Computed values

Compound & Symmetry & Case & Theory & Remark & Result \\
\hline
Hf$_{4}$Al$_{2}$CN & P$\bar{3}$m1, trigonal & -2.4% biaxial strain in the (0001) plane & DFT (PBE) & - & out-of-plane strain ε$_{⊥}$ for the (0001) orientation 1.811 % \\
Al$_{7}$Ga$_{2}$P$_{3}$As$_{6}$ & Cm, monoclinic & -4.5% uniaxial strain along [100] & GFN1-xTB (tight binding) & - & E$_{strained}$ − E$_{unstrained}$ 12.07 meV per atom; uniaxial tensile stress (negative in compression) -3.819 GPa \\
MnNiF4 & Cmmm & - & PBE+U & - & largest single-site spin moment (m$_{max}$) 4.686 μ_B \\
InScO$_{3}$ & R3c, rhombohedral & - & DFT (PBE) & - & static dielectric constant 17.7 \\
KHS & P2$_{1}$/m, monoclinic & - & HSE06@PBE & - & calculated E$_{g}$ (direct) 4.473 eV \\
GePb$_{5}$C$_{5}$Sn & Cm, monoclinic & - & DFT (PBEsol) & - & a-axis lattice constant 6.637 Å; unit cell dimension b 11.48 Å; length of lattice vector c 6.597 Å; theoretical density 9.008 g cm⁻³; mean NN distance 2.279 Å; interaxial angle β in the conventional cell 109.2 degrees \\
Li$_{5}$PS$_{4}$Cl$_{2}$ & Amm2, orthorhombic & +1% biaxial strain in the (001) plane, other dimensions held & r2SCAN meta-GGA & - & calculated E$_{g}$ (direct) 3.268 eV \\
ordered ZnS$_{0.6}$Se$_{0.2}$Te$_{0.2}$ & R3m, rhombohedral & -3.6% biaxial strain in the (0001) plane & DFT (PBE) & - & E$_{strained}$ − E$_{unstrained}$ 24.79 meV per atom; avg. in-plane stress (+ = tension) -4.951 GPa \\
PbGeO$_{3}$ & Pm$\bar{3}$m, cubic & - & DFT (PBEsol) & doubtful & lowest zone-center optical phonon frequency (negative if imaginary) 48.28 cm^-1 \\
WNbS$_{2}$Te$_{2}$ & P3m1, trigonal & -2% uniaxial strain along [11-20] & rVV10 & - & a-axis lattice constant 3.473 Å; length of lattice vector c 13.39 Å; theoretical density 7.167 g cm⁻³; mean NN distance 2.577 Å; minimum first-shell coordination distance d$_{min}$ of W 2.468 Å; longest W–neighbour distance in the first coordination sphere 2.775 Å \\
ZrS$_{2}$ & - & 2D form & DFT (PBE) & without LO-TO splitting & ω$_{max}$(Γ) 334 cm^-1 \\
Ru7Co & Pmmm & +0.8% biaxial strain in the (001) plane & DFT (PBE) & - & V/N 13.6 Å3/atom \\